First-principles data

| Formula | Space group | System | Theory | Result | expt. |
|---|---|---|---|---|---|
| CaIn₂SiGe | #12 | - | r2SCAN meta-GGA | length of lattice vector a 16.50 Å; unit-cell parameter b 4.430 Å; unit cell dimension c 7.631 Å; density ρ 4.974 g cm⁻³; ⟨d_NN⟩ 2.757 Å; β (conventional cell) 117.5 degrees | - |
| NbSnS₂Se₂ | #187 | pressure: 1 GPa | r²SCAN+D3(BJ) | length of lattice vector a 3.511 Å; unit cell dimension c 12.12 Å; density ρ 5.566 g cm⁻³; ⟨d_NN⟩ 2.600 Å; min. Se–1NN distance 2.683 Å; longest Se–X distance (X = first-shell neighbor) 2.683 Å | - |
| chalcopyrite CuAlSe₂ | - | +0.75% axial strain in the [110] direction | HSE06 hybrid DFT | length of lattice vector a 5.658 Å; unit cell dimension c 11.00 Å; density ρ 4.688 g cm⁻³; ⟨d_NN⟩ 2.414 Å; min. Se–1NN distance 2.402 Å; longest Se–X distance (X = first-shell neighbor) 2.454 Å | unstrained CuAlSe2 (chalcopyrite, I-42d): a = 5.606, c = 10.901 Å, density 4.7 g/cm³ |
| MgAgZn2 | Cmmm | - | r2SCAN meta-GGA | length of lattice vector a 5.669 Å; unit-cell parameter b 7.645 Å; unit cell dimension c 3.020 Å; density ρ 6.671 g cm⁻³; ⟨d_NN⟩ 2.818 Å | - |